First-principles data

| Crystal | Space group | Case | Functional | Result |
|---|---|---|---|---|
| monoclinic ordered Mg0.25Zn0.75O | Pm | at 6 GPa | DFT-PBE | a-axis length 5.185 angstrom; cell length b 3.254 angstrom; lattice parameter c 5.604 angstrom; theoretical density 4.996 g/cm^3; nearest-neighbor distance averaged over all atoms 1.965 angstrom; shortest O–neighbor distance in the first coordination shell 1.951 angstrom |
| Ag4CuAl5 | P-6m2 | at 4.5 GPa | revPBE | D(E) averaged from about 0.2 eV below to about 0.2 eV above E_F 0.245 states/eV per atom |